First-principles data

Ta₂C (space group P3̄m1), diffusion of interstitial oxygen by RPBE on rescaled r²SCAN geometries (remark: not checked against measurements) -> Em in the (001) plane (w/o ZPE) 1.57 eV, ZPE-corrected (001) in-plane migration barrier (ZPE from r2SCAN) 1.53 eV
Ru₂Al₃ (space group I4/mmm), diffusion of interstitial helium by r2SCAN (remark: not checked against measurements; reaching this path from the most stable site may cost more) -> Em in the (001) plane (w/o ZPE) 0.45 eV, ZPE-corrected diffusion barrier in the (001) plane 0.42 eV